{"formula": "cyclo[CH2CH2CH2CH2CHCH] adsorbed on Si/Ti-terminated C54-TiSi2(131) (axes a < b < c)", "xc": "rev-vdW-DF2", "change in zero-point energy upon adsorption [eV]": 0.01, "net atoms-in-molecules (AIM) charge of the adsorbate [e]": -1.25, "work-function difference between the surface with and without the adsorbate, one adsorbate per 1.11 nm² [eV]": -0.47, "highest harmonic vibrational frequency of the adsorbate [cm-1]": 2963}
{"formula": "amorphous gallium zinc oxide with an atomic Ga:Zn ratio of 1:1", "case": "Ga atom (neighbours O at 1.83, 1.84, 1.85 and 1.89 Å; nearest metal Zn at 2.98 Å; 4.67 Å from the defect) at an O vacancy (charge +1; the missing O was bonded to 1 Ga and 2 Zn; nearest metals Ga at 1.7 Å, Zn at 2.0 Å, Zn at 2.1 Å, Zn at 2.9 Å and Zn at 3.8 Å)", "xc": "LAK on r2SCAN geometries", "remark": "a learned potential made the glass; this form is never the stable one in HSE06", "l = 0 component of the spin population in the atom's PAW augmentation sphere [electrons]": 0.002, "atomic p spin population (PAW sphere) [electrons]": 0.003, "d-projected spin population within the atomic PAW sphere [electrons]": 0.001}
{"formula": "dissociative attachment process e + ZrCl2Br → Cl + ZrClBr⁻ in the gas phase", "xc": "r2SCAN-D4//ωB97X-D3(BJ)", "remark": "not checked against measurements; a ground state's spin is unsure", "thermodynamic threshold energy at 0 K [eV]": 3.91}
{"formula": "InGaZnO4", "sg": "P2/m", "case": "Ge_{i} defect, cation-ordered cell, lowest-energy image of the migration path", "xc": "PBEsol", "remark": "a rival form or path lies close; not checked against measurements", "relaxation volume in charge state +2 with the Fermi level at the valence band maximum [Å^3]": 28.9, "relaxation volume (charge state +2, electron reservoir at the CBM) [Å^3]": 35.5}
{"formula": "atomic H adsorbed on bare monoclinic ZrO2(001)", "case": "coverage 0.93 per nm²", "xc": "r2SCAN+rVV10", "remark": "not checked against measurements; the surface is metastable, as it has a lower form", "adsorbate binding energy E_b (more negative = stronger binding) [eV]": -1.72, "ΔE_ads relative to ½ H2(g) [eV]": 0.62}
{"formula": "gaseous Ti(NH2)2(NMe2)⁻", "case": "singlet, anion of: diamido(dimethylamido)titanium", "xc": "ωB97X-D3(BJ)", "remark": "a ground state's spin is unsure; the ion is at best metastable", "ZPE correction [eV]": 3.450}
{"formula": "the reaction Mo(HCl)(NH)Cl3* → Mo(NH)Cl3* + HCl* on Mo/N-terminated β-Mo2N(001)", "xc": "optB88-vdW//rev-vdW-DF2", "remark": "the same calculation in rev-vdW-DF2 missed its lab check; only an estimate, as no saddle converged", "intrinsic activation energy of the surface step, from the adsorbed reactant [eV]": 0.37}
{"formula": "Na2Tl", "sg": "C2221", "case": "r2SCAN structure, axes a < c < b", "xc": "HSE06", "remark": "its Fermi surface is small, so slight doping could change this greatly", "ballistic conductance per unit area across the (001) plane [×10¹⁵ S/m²]": 0.0441, "ballistic conductance per unit area across the (100) plane [×10¹⁵ S/m²]": 0.0471, "ballistic conductance per unit area across the (010) plane [×10¹⁵ S/m²]": 0.0386, "ballistic conductance per unit area across the (110) plane [×10¹⁵ S/m²]": 0.0448, "ballistic conductance per unit area across the (101) plane [×10¹⁵ S/m²]": 0.0458, "ballistic conductance per unit area across the (011) plane [×10¹⁵ S/m²]": 0.0432}
{"formula": "aqueous conversion of [Cu(HO2)(OH)(H2O)3] (square pyramidal, doublet, ligand bound by 1 O, protonated at O) to [Cu(HO2)(OH)(H2O)2] (square planar, doublet, ligand bound by 1 O, protonated at O)", "case": "balanced by liquid water; ligand, in any protonation state: peroxide", "xc": "ωB97M-V/SMD//B3LYP-D4 with no outer waters", "remark": "not checked against measurements", "change in standard Gibbs free energy at 25 °C [kJ/mol]": -0.6}
{"formula": "clean Ru(0001) surface after uptake of 11.9 N atoms/nm²", "case": "0.76 nm² surface cell", "xc": "r2SCAN+rVV10", "remark": "a rebuilt layer, which a real surface needn't reach; this method missed its lab check on level shifts", "work function [eV]": 5.80, "Δφ vs. the unmodified surface [eV]": 0.73}
{"formula": "sapphire (Al2O3)", "case": "Ru_{Al} defect, net magnetization 2 μB (q = +1), 1 μB (q = 0)", "xc": "DD-r2SCAN", "remark": "such values missed their lab check", "relaxation energy in charge state +1, from the equilibrium geometry of charge state 0 [eV]": 1.06, "Huang–Rhys factor in charge state +1, starting from the geometry of charge state 0": 12, "effective vibrational energy ħΩ of the charge +1 state along the +1/0 configuration coordinate [meV]": 80, "relaxation energy in charge state 0, from the equilibrium geometry of charge state +1 [eV]": 1.10, "Huang–Rhys factor in charge state 0, starting from the geometry of charge state +1": 12, "effective vibrational energy ħΩ of the charge 0 state along the +1/0 configuration coordinate [meV]": 80}
{"formula": "chlorine-covered silicon (001)-2×1 surface containing rebonded SB steps", "case": "reaction SiH4(g) + Cl* → H* + SiH3Cl(g) (exchange with a surface group; the two bonds swap partners) at a surface Si atom that is rebonded to a step, 4.73 nm² surface cell", "xc": "r2SCAN+rVV10", "remark": "not checked against measurements", "transition-state energy relative to the adsorbed state [eV]": 1.65, "transition state energy with respect to the isolated reactants [eV]": 1.40, "reverse reaction barrier relative to the adsorbed product state [eV]": 1.47, "overall barrier height, largest energy difference between any state and a later, higher one, counting desorption [eV]": 1.65}